DFT results

At the HSE06-D3//r2SCAN+rVV10 level, O$_3$ adsorbed on Cl-terminated Ge(100)-(2×1) with one Cl per dimer atom (not dissociated, surface concentration 0.78E14 cm-2) (remark: not checked against measurements; distant slab atoms move, so it may depend on the cell's size; at best metastable, as a reacted form is lower in r2SCAN+rVV10; a bond of the surface opens) shows an E$_{ads}$ (negative for stable adsorption) of -1.25 eV.
At the LDA on r2SCAN+rVV10 geometries level, a t-Hf$_{0.5}$Zr$_{0.5}$O$_2$ (101) slab in vacuum (P42/nmc, 5 cation layers) (indices based on a 3.6 × 3.6 × 5.2 Å unit cell, layered Hf/Zr ordering, 3 adsorbed H$_2$O per face, 45 Å² surface cell) (remark: not checked against measurements) shows an energy of the parent bulk crystal relative to the bulk monoclinic (P21/c) phase of 84.7 meV per cation.
According to rev-vdW-DF2, inward migration of hydrogen at the aluminum-terminated θ-CuAl$_2$(001) surface (weakest-bound atom of a 9.6 atoms/nm² H adlayer (7 per supercell), from its preferred adsorption site to its preferred subsurface site in the top 2.15 Å, others still adsorbed) (remark: not checked against measurements; the saddle leads to a state with another adatom moved) has a ZPE-uncorrected overall barrier of 0.68 eV, a zero-point energy (ZPE) contribution to the activation barrier of -0.06 eV and an attempt frequency at 300 °C of 7e+12 s⁻¹.
According to HSE06 hybrid DFT, N$_{O}$ in monoclinic gallium sesquioxide (O site with 3 Ga ligands, mean bond length 1.91 Å, net spin moment 0 μB when the charge is +3 and 1 μB when it is +2, metastable geometry at charge +3) (remark: one charge is never the lowest (negative U); a lower electronic state was found; such energies were too low in their lab check) has a vertical PL energy, conduction band electron captured by the defect at q = +3 of 2.02 eV.
At the LAK on r2SCAN geometries level, a Ga atom (bonded to 4 O; 3.85 Å from the defect) at an O vacancy (charge +2; the missing O was bonded to 2 In and 2 Zn; nearest metals Zn at 2.3 Å, In at 2.5 Å, Zn at 3.1 Å, Ga at 3.3 Å and In at 3.3 Å) in amorphous InGaZnO$_4$ with a low mass density of 5.24 g cm⁻³ (remark: such values missed their lab check; a learned potential made the glass) shows a gallium-71 quadrupolar coupling C_Q of 15.7 MHz.
At the r2SCAN meta-GGA level, an unsupported (010) film with a thickness of 1.84 nm, made of nickel monosilicide (Pnma) (slab of 11 atomic layers, ordered O adlayer (3.5 atoms/nm²) on the top surface) shows a relaxed d_1,2 (top layer = 1) of 1.581 Å, a relaxed d_2,3 (top layer = 1) of 1.653 Å and a relaxed d_3,4 (top layer = 1) of 1.657 Å.
According to rev-vdW-DF2//r2SCAN+rVV10, a neutral O atom on N's site in GaN(000$\bar{1}$):H (75% H coverage of the top-layer atoms, lateral cell area 1.05 nm²) (remark: r2SCAN+rVV10 missed its lab check; its electronic state is in doubt; the polar slab has an unscreened field) has a segregation energy from the fifth atomic layer to the top atomic layer (a threefold site) (negative if favourable) of -0.81 eV.
According to rev-vdW-DF2 with HSE06 band edges, In on Si's site in 3C-SiC (F-43m) (with the pure elements as reservoirs) (remark: not checked against measurements) has a ΔH$_f$ (E$_F$ = E$_{VBM}$ + E$_g$/2) of 4.36 eV and a q minimizing the formation energy E$_f$(q) at E$_F$ = E$_g$/2 above the VBM of -1 e.
According to B2GP-PLYP-D3(BJ)//ωB97X-D3(BJ), the gas-phase ion-pair formation e⁻ + C6F12O → i-C3F7⁻ + CF3CF2CO⁺ + e⁻ (parent molecule: perfluoro(2-methyl-3-pentanone)) (remark: not checked against measurements) has a 0 K thermochemical threshold energy of 9.18 eV.
At the r2SCAN+rVV10 level, Mo(CO)6 adsorbed on the hydroxylated anatase TiO2 (001) surface (4.7 terminal OH nm⁻²) (undissociated, 0.78 molecules/nm²) (remark: the real surface's reconstruction is left out) shows a net Bader charge of the adsorbate of -0.01 e and a ΔE$_{vac}$ on adsorption of -0.08 eV.
At the transition-state theory on rev-vdW-DF2//r2SCAN+rVV10 level, the reaction Ru(tmm)(CO)3 → Ru(tmm)(CO)2* + CO (Ru(tmm)(CO)3 = tricarbonyl(trimethylenemethane)ruthenium) at a full inhibitor layer of tris(dimethylamino)(methyl)silane (bound by SiMe(NMe2)3 + H* → SiC5H15N2* + C2H7N; 1.4 per nm²) on amorphous SiO2 with 4.1 OH per nm² (1.45 nm² cell, gas at 10 Pa) (remark: not checked against measurements; one patch of a glass that a learned potential made; the slab has a lower form; with estimated vibrations) shows a log10 of the net rate per site in s⁻¹ at 150 °C, ignoring competing reactions of -19.0, a log10 of the net rate per site in s⁻¹ at 250 °C, ignoring competing reactions of -15.7 and a log10 of the net rate per site in s⁻¹ at 350 °C, ignoring competing reactions of -13.5.
At the ωB97X-D3(BJ) level, gaseous BH3(OH2)⁺ (doublet, cation of: aquatrihydridoboron) shows a center-to-ligand d$_{min}$(B–H) of 1.176 Å, a center-to-ligand d$_{max}$(B–H) of 1.272 Å, an internuclear separation R(B–O) of 1.489 Å, a minimum bond angle θ(H–B–H) of 63 deg, a widest angle at boron between two B–H bonds of 123 deg and a θ$_{min}$(H–B–O) of 111 deg.
At the r2SCAN-D4//ωB97X-D3(BJ) level, the MoI$_3$⁻ + I dissociation channel of electron attachment to an isolated MoI$_4$ molecule (remark: not checked against measurements) shows a 0 K thermochemical threshold energy of -0.34 eV.
At the DFT-LDA level, ZrO$_2$ (polar orthorhombic Pca2₁) doped with Y on 6.25% of the cation sublattice and charge-balanced by vacancies on 1.56% of O sites ((111)-oriented film at +2% epitaxial strain, biaxial, one Zr$_{30}$Y$_2$O$_{63}$ special quasirandom structure, uniform switching through the Pbcm phase, oxygen ions passing through the cation planes) (remark: not checked against measurements) shows a barrier height for polarization switching of 151.8 meV per formula unit, an energy of the switched state relative to the initial state, with the dopant sites unchanged of -2.8 meV per formula unit and a spontaneous polarization P$_s$ (half the switched charge along c) of 70.5 μC cm⁻².
At the LC-ωPBE-D3(BJ)/SMD//B3LYP-D4 with no outer waters level, the aqueous equilibrium [Fe(H2O)6]³⁺ + C2H3O3⁻ ⇌ [Fe(C2H3O3)(H2O)4]²⁺ + 2 H2O (ligand, in any protonation state: glycolate) (remark: the same calculation in ωB97M-V/SMD missed its lab check; the method's mean absolute error on like measurements is 8.8 log units) shows a log K for binding at 25 °C of 15.1.
At the r2SCAN with half a core hole level, an O atom (neighbours Zn at 1.94 Å (which has 4 O), In at 2.05 Å (6 O), In at 2.11 Å (6 O)) in a-InGaZnO (In:Ga:Zn = 2:1:1) (sample 4, generated by quenching, no defect introduced, smeared by 1 eV, energy axis anchored to the peak position measured for ZnO) (remark: not checked against measurements; a learned potential made the glass) shows a cross section at the 1st of 3 maxima in the O K-edge NEXAFS spectrum of 1.05 Mb, a peak absorption cross section at the oxygen K edge (2nd peak out of 3) of 0.63 Mb and a photoabsorption cross-section σ at the 3rd of 3 O K-edge peaks of 0.77 Mb.
According to PBEsol on rescaled r2SCAN geometries, a free-standing 0.48 nm diameter [111] nanowire of TiN (Fm-3m) (14 atoms per repeat, as Ti7N7) (remark: this method missed its lab check on elements' work functions) has a work function of 3.16 eV.
According to PBEsol on rescaled r2SCAN geometries, B$_{i}$ in tantalum(III) nitride (P$\bar{6}$m2) (competing low-energy geometry, B–N coordination number 3, d(B–nearest ideal N site) = 1.70 Å) (remark: not checked against measurements) has a relative energy (above r2SCAN's most stable site, which has B next to 1 N, host N displaced off the lattice sites; without zero-point energy) of -0.41 eV.
At the a collision-limit estimate on PBE0-D3(BJ) level, the gas-phase reaction Pt(CO)3(PEt3) → Pt(CO)2(PEt3) + CO (remark: not checked against measurements) shows an upper bound on log10(k∞/s⁻¹) at 200 °C of 9.7, an upper bound on log10(k∞/s⁻¹) at 300 °C of 11.3 and an upper bound on log10(k∞/s⁻¹) at 400 °C of 12.4.
At the r2SCAN-D4/SMD//B3LYP-D4 level, the aqueous cleavage of the In-O bond of [In(OH)3-OSi(OH)3]⁻ (a cluster model of a silicate of In) by HF with H3O⁺ (microsolvated by 3 additional H2O, c(preassociated etchant) = 1 mol/L, entering ligand first adds to the metal center) (remark: this method missed its lab check; includes the metal's uptake of water; the metal may hold too few waters; forms with a further bridge, which can be much lower, were left out) shows a reactant-complex free energy at 25 °C, referenced to the free reactants of -85.2 kJ mol⁻¹, a Gibbs energy of activation Δ‡G for TS1 measured from the isolated reactants (formation of the In-F bond, 25 °C) of -69.5 kJ mol⁻¹, a free-energy difference at 25 °C (first intermediate, with the bond intact and a non-water entering group attached to the metal, minus separated reactants) of -107.1 kJ mol⁻¹, a ΔG‡ of TS2 (2 H transfers) measured from the separated reactants at 25 °C of -91.3 kJ mol⁻¹, a Gibbs free energy change at 25 °C from the separated reactants to the second intermediate, with the bond intact and a new non-water ligand on the metal center of -88.0 kJ mol⁻¹ and a Gibbs free energy of TS3 (In-O bond cleavage) relative to the separated reactants at 25 °C of -73.1 kJ mol⁻¹.
At the PBE0-D3(BJ) level, the gas-phase reaction AlH2(SH) → AlH2 + SH (remark: not checked against measurements) shows a BDE_298 of 395.1 kJ mol⁻¹ and a molar reaction entropy Δ_rS_m at 298 K and 1 bar of 141 J/(mol K).
According to PBEsol on HSE06 geometries, Hf$_{i}$ in c-elemental silicon (charge +1, spin 3/2, about Td symmetry, nucleus: Si with 4 Si at 2.35 to 2.36 Å, 5.96 Å from the atom with the most spin, mean of 12 alike) (remark: the isotropic part lacks core polarization) has an isotropic part of the ²⁹Si hyperfine tensor of -4.97 MHz and an axial spin-dipolar term b of the ²⁹Si A-tensor (A∥ = a$_{iso}$ + 2b) of -0.32 MHz.
According to PBEsol ΔSCF on r2SCAN+rVV10 geometries, a Ga atom (bonded to 3 C, and to Si and Ti of the surface) of intact adsorbed GaMe3 on bare TiSi$_2$ (001) substrate (C54 phase) (coverage = 0.64/nm2) (remark: its lab check passed, but had no case like this; the thin slab distorts; the surface is metastable, as it has a lower form; its calibration, in a metal, may not carry over; at best metastable, as a reacted form is lower) has a Ga 2p3/2 core-level binding energy relative to E$_F$ (calibrated against one experimental peak) of 1116.23 eV.
According to LAK on r2SCAN geometries, a Ga atom (bonded to 4 O; to 5 O without the defect; 3.04 Å from the defect) at interstitial H (charge -1; as a hydroxyl; nearest metals Zn at 2.5 Å, In at 2.7 Å, Ga at 2.7 Å, Ga at 2.9 Å and Ga at 3.0 Å) in amorphous In-Ga-Zn oxide (In:Ga:Zn = 2:1:2) (remark: such values missed their lab check; a learned potential made the glass; it may ionize in a larger cell; metals trap two of the electrons, and in HSE06 such forms are almost never as stable as charge +1; includes a lasting rearrangement of the glass) has a gallium-71 quadrupolar coupling C_Q of 31.3 MHz.